| compound | case | functional | remark | desorption energy [eV] |
|---|---|---|---|---|
| (000-1) surface of GaN, hydrogen-terminated away from the reaction site | reaction C2H5* → C2H5(g) (desorption of a radical) at a surface N atom, three out of four top-layer atoms carry H, as does an N next to the site, 1.05 nm² simulation cell | r2SCAN+rVV10 | not checked against measurements | 3.58 |
| otherwise clean (110)-oriented GaAs surface | reaction CH3* → CH3(g) (desorption of a radical) at a surface Ga atom, nothing adsorbed on one neighboring As, simulation cell of 1.35 nm² | RPBE//r2SCAN+rVV10 | not checked against measurements | 1.00 |